DFT results

r2SCAN meta-GGA run on intermetallic Rh₃Pt₄Pd (C2/m), Ru dopant on a Rh site (next to 8 Pt and 4 Rh), substituted fraction x = 1/12 finished: substitution energy = 0.02 eV
MS-B86bl run on intermetallic ScMn₂Al₅ (I4/mmm), neutral Al on the Sc site, 32-atom host supercell, chemical potentials taken from the elemental phases (remark: doubtful: it includes the strain energy of another functional's geometry) finished: E_form = 2.37 eV
GGA-PBEsol run on wurtz-stannite CZSiS, I dopant on a S site (site 2 of 3), substituted fraction x = 1/16 finished: net spin magnetisation per cell = 0.926 μB, max. atomic spin moment m_s = 0.196 μB
r²SCAN+rVV10 run on MgPt6Al (P4/mmm), neutral Mg-on-Pt antisite (next to 4 Al and 8 Pt), 32-atom cell, from the pure elements (remark: doubtful: it includes the strain energy of another functional's geometry) finished: E_form = -1.03 eV
HSE06 hybrid DFT run on Ba₈Sb₅Te (I-4), neutral vacant Ba site (site 1 of 2), 28 atoms per supercell finished: average DOS within approximately ±0.4 eV of the Fermi level = 0.707 states/eV per atom
GGA-PBEsol run on Ag₂Ga₂S₃Te (C2), Pb dopant on a Ga site, substituted fraction x = 1/8 finished: substitution energy = 1.59 eV
r²SCAN+SOC run on Ca3Au9Sn2 (C2/m), (010) surface, 10.4 Å film finished: calculated E_g = 0.00 eV
GGA-PBEsol run on Ta₂AlC MAX phase (P6₃/mmc), Hg dopant on an Al site, substituted fraction x = 1/8 finished: average DOS within approximately ±0.4 eV of the Fermi level = 0.334 states/eV per atom
rev-vdW-DF2 run on CuAl2Se3I (Cm), (010) surface, 7.8 Å film finished: calculated minimum vertical band gap = 0.935 eV
GGA-PBEsol run on indium orthophosphate (I-4) finished: unit cell dimension a = 5.220 Å, length of lattice vector c = 7.672 Å, ρ_calc = 3.333 g/cm³, mean NN distance = 1.628 Å, minimum nearest-neighbour distance = 1.546 Å [experiment: InPO4 (Cmcm): density 4.9 g/cm³]
GGA-PBEsol run on intermetallic ZrRuAu₂ (P4/mmm), neutral vacant Zr site, 32 atoms per supercell (remark: doubtful) finished: average DOS within approximately ±0.4 eV of the Fermi level = 0.606 states/eV per atom
DFT-LDA run on intermetallic TaW₂Mo₂ (10-11) (R-3m), 11.2 Å slab finished: average DOS within approximately ±0.2 eV of the Fermi level = 0.805 states/eV per atom